* Ni3GaVSe8 (R3m): PET-OMat-S (machine-learned potential) ΔE$_{f}$ -0.38 eV atom⁻¹
* BaHfNb2O8 (P-3m1): DFT-r2SCAN ΔE$_{f}$ -3.25 eV atom⁻¹
* Co$_{2}$NiGe$_{3}$ (P4/mmm): TM (remark: doubtful: it includes the strain energy of another functional's geometry) ΔE$_{f}$ -0.18 eV atom⁻¹
* MnFe$_{2}$Si$_{3}$ (Cmmm): BEEF-vdW ΔE$_{f}$ -0.25 eV atom⁻¹
* Ag$_{6}$Cu (R-3): MACE-MPA-0 (machine-learned potential) ΔE$_{f}$ 0.05 eV atom⁻¹
* Ni$_{5}$CuSb$_{2}$ (R3m), R3m order with 75% unlike pairs: DFT-r2SCAN ΔE$_{f}$ 0.00 eV atom⁻¹
* MgTiNi$_{4}$ (F-43m): RPA@r2SCAN ΔE$_{f}$ -0.28 eV atom⁻¹
* ZrAgGe (P4/nmm): BLYP ΔE$_{f}$ -0.33 eV atom⁻¹
* Lu$_{4}$Sb$_{3}$Se (Pmm2): DFT-r2SCAN ΔE$_{f}$ -1.33 eV atom⁻¹
* Cs2RhF5 (P4/mmm): DFT-PBEsol ΔE$_{f}$ -2.20 eV atom⁻¹
* PbSn2S3 (P-3m1): DFT-PBEsol ΔE$_{f}$ -0.49 eV atom⁻¹
* LiZr$_{3}$O$_{6}$ (Cm): DFT-r2SCAN ΔE$_{f}$ -3.37 eV atom⁻¹